Computed values

According to r2SCAN, CsCl-type YbRu has a ΔHf of -0.04 eV/atom. At the r2SCAN level, nickel zinc germanide (Ni2Zn3Ge) (Fd-3m, #227) shows a ΔHf of -0.21 eV/atom.